* NaSn2F5 in P42/nbc: r2SCAN electron DOS mass mde 1.1 m0, 300 K effective density of conduction-band states NC 3e+19 per cm³, energy separation to the next conduction band 0.36 eV, hole effective mass mh* 1.9 m0, valence band DOS mass 5.7 m0, VB effective density of states at 300 K 3.4e+20 per cm³
* TlHCl4 in C2/c: r²SCAN+rVV10 CB effective mass mn* within the layers 0.76 m0, electron DOS mass mde 0.92 m0, 300 K effective density of conduction-band states NC 2.2e+19 per cm³, energy separation to the next conduction band 0.25 eV, hole effective mass mh* 3.0 m0, hole eff. mass (in-plane) 2.1 m0
* PdBa2Sb2 in C2/m, No. 12: r²SCAN+rVV10 NN Pd–Sb separation 2.63 Å, NN Ba–Pd separation 3.51 Å, NN Ba–Sb separation 3.54 Å
* ZnCrTiP3O12 in R3c, No. 161: r²SCAN+U EFG Vzz (P) 1.82 ×10²¹ V/m², EFG asymmetry parameter η at the P site 1
* Bi2BaO4 in R-3m, No. 166: r²SCAN+rVV10 number of electrons in occupied 2p states per O atom 5.1, band center ε_2p − E_VBM of occupied O states -2.07 eV
* GaAu4Sr2Ge3 in P-4m2, No. 115: r2SCAN electronic DOS at the Fermi energy 0.38 per eV per atom
* Pd9Al2Bi in P4/mmm: r2SCAN volume 15.4 Å³/atom
* UCa2K3S6 in C2/m, No. 12: r²SCAN+rVV10 magnetisation μ0M 0.038 T